Calculated properties

formula  method  remark  result
amorphous Bi61Si39 oxide  r2SCAN with HSE06's shift  a learned potential made the glass  calculated Tauc gap 3.81 eV; refractive index at 633 nm 2.066
amorphous Ge20In20Sb15Se45  r2SCAN with HSE06's shift  a learned potential made the glass; this method failed a lab check: Tauc gap, between like materials  calculated Tauc gap 0.498 eV
HfO2–ZrO2–Y2O3 glass (74.3 mol% HfO2, 20.9 mol% ZrO2, 4.7 mol% Y2O3)  r2SCAN with HSE06's shift  a learned potential made the glass  calculated Tauc gap 5.33 eV; refractive index at 633 nm 2.091
Sn15Ge35As15Te35 glass (at.%)  r2SCAN with HSE06's shift  a learned potential made the glass; this method failed a lab check: Tauc gap, between like materials  calculated Tauc gap 0.371 eV